{"formula": "orthorhombic H3NaO2", "sg": "Pbca", "case": "atomically thin sheet, 1 layer", "xc": "CHGNet 0.3.0+D3(BJ) (machine-learned potential)", "cleavage energy E_cl [J/m2]": 0.41}